Calculated properties

Within MACE-MPA-0 (machine-learned potential), a neutral Ga vacancy in GaAl3O6 (space group R3) (40-atom cell, from the pure elements) is found to have an energy of formation of 8.76 eV. Within r²SCAN, neutral hydrogen at an interstitial site (H(i)) in Ga3Zr (space group C2/m, no. 12) (32-atom host supercell, Zr-rich regime) (remark: doubtful: it includes the strain energy of another functional's geometry) is found to have an energy of formation of 0.62 eV. A neutral aluminum-site vacancy (V(Al)) (next to 8 Al, 2 Ta, 1 Ti and 1 W) in Al18Ta4TiW (space group Cmmm, no. 65) (48-atom host supercell, chemical potentials taken from the elemental phases) was studied in MACE-MPA-0 (machine-learned potential), where its energy of formation equals 2.01 eV. A neutral As-on-P antisite in Al3PAsSb (space group P3m1) (24-atom cell, from the pure elements) was studied in r²SCAN, where its energy of formation equals 0.09 eV. Neutral oxygen at an interstitial site (O(i)) in Se2Ta (space group P6_3/mmc, no. 194) (24-atom host supercell, Se-rich regime) was studied in MACE-MPA-0 (machine-learned potential) (remark: doubtful: it includes the strain energy of another functional's geometry), where its energy of formation equals -0.89 eV. Within r²SCAN, the neutral nitrogen self-interstitial (N(i)) in BC2N (space group P222_1, no. 17) (64-atom supercell at -0.8% equibiaxial strain parallel to (010), pure elements as reservoirs) is found to have an energy of formation of 8.15 eV. Within GGA-PBEsol, a neutral oxygen-site vacancy (V(O)) (next to 2 Ir and 1 W) in IrO5W (space group Amm2, no. 38) (28-atom host supercell, chemical potentials taken from the elemental phases) (remark: doubtful: it includes the strain energy of another functional's geometry) is found to have an energy of formation of 2.61 eV. Within GGA-PBE, a neutral tantalum-on-titanium antisite (Ta(Ti)) in Si2TaTi (space group Immm, no. 71) (32-atom supercell, +1% in-plane biaxial strain, (010)-oriented in the ordered crystal's frame, pure-element reservoirs) is found to have an energy of formation of 0.69 eV. A neutral Cd interstitial in CaCd3 (space group Pm-3m) (32-atom cell, Cd-rich) was studied in GGA-PBE (remark: doubtful: it includes the strain energy of another functional's geometry), where its energy of formation equals -0.79 eV. Within MACE-MPA-0 (machine-learned potential), a neutral titanium-site vacancy (V(Ti)) in O9Sr3Ti2Zr (space group P-3m1, no. 164) (30-atom host supercell, chemical potentials taken from the elemental phases) is found to have an energy of formation of 14.45 eV. Within GGA-PBE, a neutral boron-site vacancy (V(B)) (site 2 of 2) in B4LaLuRh6 (space group P6/mmm, no. 191) (36-atom host supercell, chemical potentials taken from the elemental phases) is found to have an energy of formation of 0.69 eV. Neutral hydrogen at an interstitial site (H(i)) in CrCuS2 (space group R3m, no. 160) (28-atom host supercell, chemical potentials taken from the elemental phases) was studied in MACE-MPA-0 (machine-learned potential), where its energy of formation equals 0.72 eV. Within GGA-PBEsol, a neutral silicon-site vacancy (V(Si)) in hexagonal Si2W (space group P6_222, no. 180) (27-atom host supercell, W-rich regime) (remark: doubtful: it includes the strain energy of another functional's geometry) is found to have an energy of formation of 0.92 eV. Within r2SCAN+SOC, a neutral tungsten-site vacancy (V(W)) (next to 4 Ge and 6 Si) in GeNbSi3W (space group Pm, no. 6) (24-atom host supercell, chemical potentials taken from the elemental phases) (remark: doubtful: it includes the strain energy of another functional's geometry) is found to have an energy of formation of 3.67 eV. A neutral indium-site vacancy (V(In)) in GaInP2 (space group P3m1, no. 156) (36-atom host supercell, chemical potentials taken from the elemental phases) was studied in revPBE (remark: doubtful: it includes the strain energy of another functional's geometry), where its energy of formation equals 2.88 eV. Within MACE-MPA-0 (machine-learned potential), neutral hydrogen at an interstitial site (H(i)) in N2SnZn (space group P-6m2, no. 187) (32-atom host supercell, chemical potentials taken from the elemental phases) is found to have an energy of formation of -0.09 eV. Within r²SCAN, a neutral In-on-Sb antisite in In3As2Sb (space group P3m1) (24-atom cell, from the pure elements) (remark: doubtful) is found to have an energy of formation of 1.16 eV. A neutral nitrogen-site vacancy (V(N)) (site 1 of 4) in N4Sn3 (space group P31c, no. 159) (28-atom host supercell, Sn-rich regime) was studied in GGA-PBEsol, where its energy of formation equals 1.60 eV. Within MACE-MPA-0 (machine-learned potential), a neutral zinc-site vacancy (V(Zn)) in LaPd2Zn (space group P6_3/mmc, no. 194) (32-atom host supercell, chemical potentials taken from the elemental phases) is found to have an energy of formation of 1.57 eV. A neutral Si vacancy (4-fold site) in Ge3Si3N8 (space group R-3m) (28-atom cell, from the pure elements) was studied in DFT-LDA (remark: doubtful: it includes the strain energy of another functional's geometry), where its energy of formation equals 10.49 eV. A neutral In-on-Al antisite (site 3 of 3) in InGa2Al3N6 (space group Cm) (36-atom cell, from the pure elements) was studied in GGA-PBE, where its energy of formation equals 3.35 eV. Within optB88-vdW, a neutral Ta vacancy (site 2 of 2) in Ta2WMoS8 (space group Pmm2) (24-atom cell, from the pure elements) is found to have an energy of formation of 6.47 eV. Within DFT-LDA, a neutral Ga interstitial in MnGa4 (space group Im-3m) (30-atom cell, Mn-rich) (remark: doubtful: it includes the strain energy of another functional's geometry) is found to have an energy of formation of 1.03 eV. Within PET-MAD-S 1.6 (machine-learned potential), a neutral selenium-site vacancy (V(Se)) (site 2 of 4) in CdPbSe2 (space group P3m1, no. 156) (32-atom host supercell, chemical potentials taken from the elemental phases) (remark: doubtful: it includes the strain energy of another functional's geometry) is found to have an energy of formation of 2.74 eV.